{"formula": "Ag4PtSe3", "sg": "P-1", "xc": "r2SCAN+rVV10", "net magnetic moment μ [Bohr magnetons per atom]": 0.00}
{"formula": "Al2WO6", "sg": "P21/c", "case": "no spin", "xc": "r2SCAN", "calculated minimum direct band gap [eV]": 2.18}
{"formula": "NaBaAlWO6", "sg": "P1", "xc": "the RPA on the volume (on PBEsol's orbitals)", "V_0 (RPA) [A^3/atom]": 13.55}
{"formula": "CsSeO2F", "sg": "Pnma", "xc": "r2SCAN", "average volume per atom [A^3/atom]": 20.4}
{"formula": "Bi2IrO6", "sg": "R-3", "xc": "r2SCAN", "average volume per atom [A^3/atom]": 13.2}
{"formula": "elpasolite Rb2NaCrF6", "xc": "r2SCAN+U", "calculated density [g/cm^3]": 4.04, "energy above the convex hull of competing phases [meV atom⁻¹]": -57}
{"formula": "CsLiFeCrV2O9", "sg": "P21/m", "xc": "r2SCAN", "calculated energy band gap [eV]": 1.30}
{"formula": "Mn2RuP", "sg": "P4/mmm", "xc": "r2SCAN", "net magnetic moment μ [Bohr magnetons per atom]": 0.00}